DFT results

According to transition-state theory on rev-vdW-DF2//r2SCAN+rVV10, the reaction Mo(CO)3(cht·H)* + H2 → MoH(CO)3* + cht·H2 on methylated amorphous SiO2 (a model of SiOCH), with 2.8 Si-CH3 and 1.4 OH per nm², carrying the product of O-H* + Mo(cht)(CO)3 → O-Mo(CO)3(cht·H)* (1.45 nm² cell, gas at 10 Pa) (remark: not checked against measurements; one patch of a glass that a learned potential made; the precursor's own reaction is doubtful; the slab may have a lower form; with estimated vibrations) has an Ea,des of the gaseous product at 250 °C (Arrhenius) of 0.84 eV and a log10 of the first-order rate constant for desorption of the gaseous product in s⁻¹ at 250 °C of 11.5.
At the rev-vdW-DF2//r2SCAN+rVV10 level, the reaction Ru(tmm)(CO)3 → Ru(tmm)(CO)2* + CO* (Ru(tmm)(CO)3 = tricarbonyl(trimethylenemethane)ruthenium) at a full inhibitor layer of CF3C2H4SH (bound by CF3C2H4SH → C3H4SF3* + ½ H2; 5.6 per nm²) on bare (100) face of TiN (1.78 nm² cell) (remark: not checked against measurements; from a constrained structure, not a true saddle) shows an ETS relative to the separated reactants of 8.61 eV, a barrier height measured from the adsorbed state of 8.83 eV and a change in transition-state energy due to the inhibitor (inhibited − uninhibited, most favorable site on each) of 8.91 eV.
At the rev-vdW-DF2//r2SCAN+rVV10 level, the reaction Ru(PhEt)* + H2 → Ru(H2)* + PhEt (with the co-reactant's H-H bond parted) on amorphous Si3N4 with 4.3 NH2 and 4.3 NH per nm², carrying the product of Ru(PhEt)(Et-chd) → Ru(PhEt)* + Et-chd (1.16 nm² cell) (remark: not checked against measurements; a lower path may exist; from a constrained structure, not a true saddle; its edge-sharing tetrahedra may be unusually reactive; one patch of a glass that a learned potential made; the precursor's own reaction is doubtful; the reference surface relaxed to a lower form; the slab has a lower form; the surface rearranged as it relaxed) shows an ETS relative to the separated reactants of 0.66 eV.
At the optB88-vdW//r2SCAN+rVV10 level, an inhibitor layer of 1-octanethiol (bound by OctSH + OH* → C8H17S* + H2O) on amorphous HfO2 with 6.7×10¹⁴ OH/cm² (1.19 nm² cell) (remark: r2SCAN+rVV10 missed its lab check on layers' densities and losses; one patch of a glass that a learned potential made) shows a reaction energy per molecule for raising the grafting density from 0 to 0.8 nm⁻² of -0.72 eV.
At the transition-state theory on optB88-vdW//r2SCAN+rVV10 level, the reaction Ru(EtCp)(NC4H4) → Ru(EtCp)* + NC4H4* (Ru(EtCp)(NC4H4) = (ethylcyclopentadienyl)(pyrrolyl)ruthenium) at a full inhibitor layer of aniline (bound by aniline → C6H6N* + ½ H2; 5.4 per nm²), less one molecule per cell, on Cu (111), bare (1.48 nm² cell, gas at 10 Pa) (remark: not checked against measurements; a higher saddle may lie on the way; a surface atom is drawn up, over an unknown barrier; from a constrained structure, not a true saddle; the product can fall back, so it assumes a further step that takes 1 s; with estimated vibrations) shows a log10 of the net turnover frequency in s⁻¹ at 150 °C, neglecting competing reactions of -24.9, a log10 of the net turnover frequency in s⁻¹ at 250 °C, neglecting competing reactions of -22.3 and a log10 of the net turnover frequency in s⁻¹ at 350 °C, neglecting competing reactions of -20.8.
According to transition-state theory on optB88-vdW//r2SCAN+rVV10, the reaction HfCl4 → HfCl3* + Cl* at a full inhibitor layer of aniline (bound by aniline → C6H6N* + ½ H2; 2.7 per nm²) on W (110), bare (1.48 nm² cell, gas at 10 Pa) (remark: not checked against measurements; from a constrained structure, not a true saddle; the product can fall back, so it assumes a further step that takes 1 s; the top may be a constrained point on the way into the layer; with estimated vibrations) has a log10 of the net turnover frequency in s⁻¹ at 150 °C, neglecting competing reactions of -2.6, a log10 of the net turnover frequency in s⁻¹ at 250 °C, neglecting competing reactions of -4.8 and a log10 of the net turnover frequency in s⁻¹ at 350 °C, neglecting competing reactions of -6.2.
According to transition-state theory on r2SCAN+rVV10, the reaction MoO2Cl2 → MoOCl2* + O* at a full inhibitor layer of aniline (bound by aniline → C6H6N* + H*; 2.7 per nm²) on bare Pnma-NiSi(010) (b < a, c) (1.13 nm² cell, gas at 10 Pa) (remark: not checked against measurements; the slab has a lower form; with estimated vibrations) has an activation energy for reaction out of the adsorbed state from the Arrhenius equation at 400 °C of 1.32 eV, a log10 of the forward prefactor in s⁻¹ at 400 °C, with the adsorbed state as the initial state of 13.2, a log10 k_fwd (k_fwd in s⁻¹, adsorbed reactant) at 400 °C of 3.4, a log10 kr (reverse reaction, kr in s⁻¹) at 400 °C of 10.9 and a log10 of the forward rate per site in s⁻¹ at 400 °C, ignoring the reverse reaction of 3.3.
According to r2SCAN+rVV10, the reaction [C4H6O2]H* + RuO4 → [C4H6O2]ORuO2(OH)* at a full inhibitor layer of butanoic acid (bound by nPrCOOH → C4H7O2* + ½ H2; 6.3 per nm²) on Ru (0001), bare (1.57 nm² cell) (remark: not checked against measurements; an unconfirmed saddle; the adsorbed precursor is ionized, so this holds only at about one per cell) has a barrier height measured from the adsorbed state of 1.40 eV.
According to transition-state theory on r2SCAN+rVV10, WCl5 adsorbed on a full inhibitor layer of acetylacetone (enol) (bound by Hacac + OH* → C5H7O2* + H2O; 3.6 per nm²), less one molecule per cell, on amorphous Al2O3 with 7.2 OH per nm² (1.11 nm² cell, gas at 10 Pa) (remark: not checked against measurements; one patch of a glass that a learned potential made; the slab has a lower form; with estimated vibrations) has a log10 θeq of the intact molecule at 400 °C, neglecting reactions of -4.1.
At the transition-state theory on HSE06-D3(BJ)//r2SCAN+rVV10 level, the reaction Mo(cht)(CO)2* + H2 → MoH(CO)2(cht·H)* (and then MoC9H10O2 leaves to the gas) on AlN(0001), with NH2 on three in four of the top Al atoms and NH3 on the rest, carrying the product of Mo(cht)(CO)3 → Mo(cht)(CO)2* + CO (1.00 nm² cell, gas at 10 Pa) (remark: not checked against measurements; the polar slab has an unscreened field) shows a log10 k_fwd (k_fwd in s⁻¹, adsorbed reactant) at 250 °C of -4.1.